Simulation summary

Crystal	System	Theory	Remark	E_vac(modified) − E_vac(unmodified), each relative to the potential deep in the slab [eV]
a rearranged form of fluorinated wurtzite ZnO(10-10), with F, after replacing 3.0 O per nm² by 2 F each	1.34 nm² cell	r2SCAN+rVV10	a rebuilt layer, which a real surface needn't reach	0.43